CsTlNiF6 (Imma) by r²SCAN+U => avg. spin mag. moment per Ni (own + induced) 2 μ_B
RuPd4 (I4/m, tetragonal) by r²SCAN (remark: With all its spins parallel, the crystal lies 14 meV per spin above this order in r2SCAN, which is far less than in the model. So its spins don't follow the model, and none of these values can be relied on) => avg. spin mag. moment per Ru (own + induced) 3.19 μ_B
RbNiBr3 (P63/mmc, hexagonal) by r²SCAN+U+rVV10 => avg. spin mag. moment per Ni (own + induced) 2 μ_B
CrRh (Cmmm) by r²SCAN => avg. spin mag. moment per Cr (own + induced) 2.57 μ_B
AgMgP2O7 (C2) by r²SCAN => avg. spin mag. moment per Ag (own + induced) 1 μ_B
Rb2PbNiF6 (Fm-3m, cubic) by r²SCAN+U => avg. spin mag. moment per Ni (own + induced) 2 μ_B
Ac2FeInO6 (C2/m, monoclinic) by r²SCAN+U => avg. spin mag. moment per Fe (own + induced) 5 μ_B
Ruddlesden-Popper SrGd2Al2O7 by r²SCAN => avg. spin mag. moment per Gd (own + induced) 7 μ_B